Computed values

Q: What does r2SCAN with dielectric-dependent hybrid r2SCAN band edges give for epitaxial SrF2 on Si(111) (remark: doubtful; this method failed its lab check)?
A: The photoemission threshold is 3.11 eV.

Q: What does r2SCAN with dielectric-dependent hybrid r2SCAN band edges give for amorphous TiO2 on Si(001) (remark: a learned potential made the glass; doubtful; this method failed its lab check)?
A: The photoemission threshold is 1.15 eV.

Task: estimate the r2SCAN with HSE06 band edges result for the GaN(0001)/amorphous SiO2 interface (remark: a learned potential made the glass; doubtful; this method missed its lab check).
Answer: photoemission threshold 6.21 eV